Computed values

DFT (r2SCAN) run on tetragonal strontium zirconate (I4/mcm, #140) finished: average high-frequency dielectric constant = 4.247, static refractive index n(0) averaged over directions = 2.061, birefringence Δn (ne − no) = 0.027